Simulation summary

formula & symmetry & system & method & spatial walk-off in the optimum phase-matching direction for SHG of 1064 nm light [degrees] & Δn at 1064 nm & shortest phase-matched second-harmonic wavelength [nm] \\
\hline
Li₂BO₂F & Pmc2₁ & wavelength: 1064 & crystal optics for second-harmonic generation (r2SCAN's bands, shifted to HSE06's gap) & 1.6 & 0.087 & 173 \\